DFT (PBEsol) predicts that cubic Ba₂TiSnO₆ (Fm3̄m, #225) (+0.8% isotropic strain within the (001) plane) has a lowest optical phonon at the zone centre (negative if imaginary) of 112.7 cm⁻¹, a mean electronic relative permittivity of 5.335, a long-wavelength refractive index (mean over directions) of 2.310 and a birefringence (extraordinary less ordinary index) of 0.001.
GW (G₀W₀@PBE) gives GeC3O8 (C2) a calculated smallest direct gap of 7.100 eV.
rSCAN gives trigonal Mo₂SSe₂Te (P3m1, #156) (-1.5% isotropic strain within the (0001) plane) a hole mass (harmonic mean over directions) of 1.163 m_e.
r2SCAN meta-GGA gives tetragonal WMoGe₂Si₂ (P4mm, #99) a lattice constant a of 3.265 Å, a lattice constant c of 8.002 Å, a density of 9.366 g/cm³ and a mean distance to the nearest neighbour of 2.619 Å.
DFT (PBE) predicts that hexagonal CaLi₂ has a density of states within about 0.4 eV of the Fermi level of 0.711 states/eV per atom.
DFT (PBE) predicts that monoclinic Ti₅MoC₆ (C2/m, #12) has a volume of 10.2 Å³ per atom.
r2SCAN meta-GGA predicts that monoclinic VSbO₃ (Cc, #9) has a net magnetic moment of 0.40 μB per atom.
MACE-MPA-0 (machine-learned potential) predicts that trigonal InB₅N₆ (P3m1, #156) has a shear modulus (Hill average) of 150.9 GPa, a Young's modulus (Hill average) of 375.1 GPa, an elastic constant C11 of 554.6 GPa, an elastic constant C12 of 116.0 GPa, an elastic constant C13 of 112.2 GPa and an elastic constant C33 of 414.0 GPa.
r2SCAN meta-GGA predicts that a sheet of WMoS₂Te₂ has a lattice constant a of 3.379 Å, a lattice constant b of 5.798 Å, a mean distance to the nearest neighbour of 2.507 Å, a height between the outermost atoms of 3.671 Å, a shortest distance from W to its first shell of neighbours of 2.390 Å and a longest distance from W to its first shell of neighbours of 2.390 Å.
DFT-LDA gives orthorhombic YSc₃In₂N₆ (Pmm2, #25) a calculated band gap of 1.02 eV.
DFT (PBE) gives monoclinic Pb₂Sn₄S₃Se₃ (P2/m, #10) (+0.8% isotropic strain within the (001) plane) an energy relative to the unstrained cell of 0.869 meV/atom and a mean in-plane stress, positive in tension of 0.626 GPa.
r²SCAN+rVV10 predicts that orthorhombic Ti₂HfMoSi₄ (Pmm2, #25) has a density of states within about 0.2 eV of the Fermi level of 0.565 states/eV per atom.